Computed values

With DFT (LDA), we obtain for tetragonal PdPtS2 (I4_122) (remark: doubtful: it includes the strain energy of another functional's geometry) an energy of mixing ΔE_mix (reference states: PtS and PdS, both in space group P42/mmc) of -0.443 meV per atom.